DFT results

Formula; System; Method; Remark; Result
a-SiO2 terminated by OH at an areal density of 4.1 nm⁻²; "band of the bend of OH bonded to Si (the highest in wavenumber of 4 such; one mode per cell) at the reacting site before the step O-H* + HfCl4 → O-HfCl3* + HCl, simulation cell of 1.5 nm²"; DFT (PBEsol); "not checked against measurements; one small patch, and a learned potential made the glass; rough, from few k-points"; per-cell infrared absorption intensity summed over x and y in the surface plane 180 km/mol
clean Si(001)-2×1; band of the Ge-H stretch of GeH bonded to three Si (one mode per cell) at the reacting site after the step SiH2Cl2(g) → SiHCl2* + H* (at neighbouring atoms of two dimers in one row (bare Ge and bare Ge)), 2.4 nm² cell; r²SCAN+rVV10; "not checked against measurements; this method's intensities are noisy on Si and Ge, and weak ones by twofold or more; the product may have lower forms"; integrated IR absorption intensity per cell, polarised along the surface normal 17 km/mol
zinc-blende ZnS(110) slab bearing two intact H2S, one SH and one H for every three surface Zn atoms; "band of the wag of SH2 bonded to Zn (the lower in wavenumber of 2 such; 3 modes per cell), simulation cell of 1.2 nm²"; r²SCAN+rVV10; not checked against measurements; integrated IR absorption intensity per cell, polarised along the surface normal 9.3 km/mol
β-Si3N4(0001) (NH2: 6.0 nm⁻², NH: 6.0 nm⁻²); band of the rock of NH2 bonded to Si (3 modes per cell) at the reacting site before the step N-H* + Hf(OMe)4 → N-Hf(OMe)3* + MeOH, simulation cell of 1.5 nm²; rev-vdW-DF2; "not checked against measurements; less sure, as it couples to atoms that were held"; integrated IR absorption intensity per cell, polarised along the surface normal 5.5 km/mol
aminated monoclinic HfO2(001), with 3.8 bridging NH2 and 3.8 bridging OH per nm²; "band of the antisymmetric Hf-O stretch of OH bonded to two Hf (mixed with the skeletal bend at Hf bonded to N and six O; 4 modes per cell), simulation cell of 1.1 nm²"; r²SCAN+rVV10; "not checked against measurements; less sure, as it couples to atoms that were held"; integrated IR absorption intensity per cell, polarised along the surface normal 4.2 km/mol
hydroxylated bixbyite In2O3(111), with 3.4 bridging OH per nm²; "band of the bend of OH bonded to three In (the higher in wavenumber of 2 such; 3 modes per cell) at the reacting site before the step O-H* + HfCl4 → O-HfCl3* + HCl, 1.8 nm² cell"; DFT (PBEsol); "not checked against measurements; rough, from few k-points"; per-cell infrared absorption intensity summed over x and y in the surface plane 300 km/mol
hydroxyl-terminated α-Al2O3(0001) (15.3 μ-OH/nm²); "band of the skeletal bend at Al bonded to six O (mixed with the antisymmetric Al-O stretch of O bonded to two Al and Hf; skeletal bend at Hf bonded to six O; one mode per cell) at the reacting site after the step O-H* + Hf(OMe)4 → O-Hf(OMe)3* + MeOH, simulation cell of 1.4 nm²"; rev-vdW-DF2; "not checked against measurements; the product may have lower forms; less sure, as it couples to atoms that were held"; integrated IR absorption intensity per cell, polarised along the surface normal 50 km/mol
otherwise H-terminated Ge(110); band of the bend of GeH bonded to three Ge (4 modes per cell) at the reacting site after the step PH3(g) → PH2* + H* (at two bonded surface atoms (bare Ge and bare Ge)), simulation cell of 1.4 nm²; DFT (PBEsol); "not checked against measurements; the product may have lower forms"; integrated IR absorption intensity per cell, polarised along the surface normal 1.5 km/mol